When a sheet of triclinic Cd3Br4Cl2 (space group P-1, #2) (2-layer) is calculated with r²SCAN+D3(BJ) (remark: doubtful), the hole mass (harmonic mean over directions) is 1.633 m_e.